Simulation summary

Task: estimate the HSE06@PBE result for the (110) surface plane of LiNaSe (F-43m) (film 18.4 angstroms in thickness) (remark: doubtful: the cells may differ in a second way, such as a distortion that only some of them made, so their differences needn't come from the stated change).
Answer: theoretical band gap 3.10 eV